* bare (1̄11) surface of monoclinic HfO₂, N atom (in C9H24HfN3; bonded to 2 C and Hf) of the adsorbed product of the step Hf(NEtMe)4 → Hf(NEtMe)3* + NEtMe*, at a coverage of 0.76/nm²: r2SCAN ΔSCF on r2SCAN+rVV10 geometries (remark: its lab check passed, but had no case like this; the product may have lower forms) N 1s core-level binding energy (CLBE, from the surface's pre-adsorption vacuum level, aligned to one measured peak) 402.91 eV
* CoSi₂(111) (bare, Si-Co-Si termination), N atom (in C2H8NSi; bonded to 2 C and Si, and to Si of the surface) of reacted SiH3(NMe2) (split into C2H8NSi (on Co and Si) and H (on Co and Si)), at a coverage of 0.91/nm²: RPBE ΔSCF on r2SCAN+rVV10 geometries (remark: its lab check passed, but had no case like this; other products may be lower) Fermi-referenced N 1s XPS binding energy calibrated to a single measured peak 399.36 eV
* OH-terminated α-cristobalite SiO₂(101) bearing 4.9 single Si–OH groups per square nanometer, N atom (in C6H19N3OTa; bonded to 2 C and Ta; N-C 1.46 Å, N-Ta 1.98 Å; one of 2 alike) of the adsorbed product of the step O-Ta(NMe2)4* + H2O → O-Ta(NMe2)3(OH)* + HNMe2 (earlier: Ta(NMe2)5 binds at O-H and loses NMe2 as HNMe2), at a coverage of 0.61/nm²: HSE06 ΔSCF on r2SCAN+rVV10 geometries (remark: its lab check passed, but had no case like this; the product may have lower forms) N 1s core-level binding energy (CLBE, from the surface's pre-adsorption vacuum level, aligned to one measured peak) 404.09 eV
* Ru(0001) slab with an ordered (2×2) overlayer of O adatoms in threefold hcp positions (¼ monolayer), N atom (bonded to 2 C and Hf, and to Ru of the surface; one of 2 alike) of intact adsorbed Hf(NMe2)4, at a coverage of 0.99/nm²: PBEsol ΔSCF on r2SCAN+rVV10 geometries (remark: its lab check passed, but had no case like this) Fermi-referenced N 1s XPS binding energy calibrated to a single measured peak 397.81 eV
* bare W(110), N atom (in C8H22MoN4; bonded to 2 C and Mo, and to W of the surface; N-C 1.44 to 1.46 Å, N-Mo 2.29 Å, N-surface W 2.14 Å; one of 2 alike) of reacted Mo(NMe2)4 (split into C8H22MoN4 (on W) and 2 × H (on W)), coverage 0.88 per nm²: r2SCAN ΔSCF on r2SCAN+rVV10 geometries (remark: its lab check passed, but had no case like this; other products may be lower) Fermi-referenced N 1s XPS binding energy calibrated to a single measured peak 397.93 eV
* bare α-Al₂O₃ (0001) substrate, N atom (bonded to 2 H and N, and to Al of the surface) of intact adsorbed N2H4, at a coverage of 0.73/nm²: r2SCAN ΔSCF on r2SCAN+rVV10 geometries N 1s core-level binding energy (CLBE, from the surface's pre-adsorption vacuum level, aligned to one measured peak) 407.19 eV
* β-Si3N4(0001) with 6.0 OH and 6.0 NH per nm², N atom (in C6H18HfN3; bonded to 2 C and Hf; one of 3 alike) of the adsorbed product of the step O-H* + Hf(NMe2)4 → O-Hf(NMe2)3* + HNMe2, coverage 0.67 per nm²: PBEsol ΔSCF on r2SCAN+rVV10 geometries (remark: its lab check passed, but had no case like this; the surface is metastable, as it has a lower form; the product may have lower forms) N 1s core-level binding energy (CLBE, from the surface's pre-adsorption vacuum level, aligned to one measured peak) 403.44 eV, nitrogen 1s core-electron binding energy shift (ΔCEBE) from the same level in the substrate 0.52 eV
* pristine molybdenum (110) substrate, N atom (in H6NSi3; bonded to 3 Si, and to Mo of the surface) of reacted trisilylamine (split into H7NSi3 (on Mo) and 2 × H (on Mo)), at a coverage of 0.89/nm²: RPBE ΔSCF on r2SCAN+rVV10 geometries (remark: its lab check passed, but had no case like this; other products may be lower) Fermi-referenced N 1s XPS binding energy calibrated to a single measured peak 397.30 eV